{"compound": "Pr₂Zr₂O₅S₂", "space_group": "I4/mmm", "system": "-3% biaxial strain in the (001) plane", "method": "PET-OMat-S (machine-learned potential)", "energy relative to the unstrained cell [meV/atom]": 19.74, "mean in-plane stress, positive in tension [GPa]": -6.044}
{"compound": "Fe₄Co₂PdNi", "space_group": "P4mm", "system": "-1% uniaxial strain along [110]", "method": "MACE-MPA-0 (machine-learned potential)", "remark": "doubtful: it relaxed to a cell whose proportions differ from the given one's by over 8%", "energy relative to the unstrained cell [meV/atom]": 0.350, "uniaxial stress, positive in tension [GPa]": -0.884}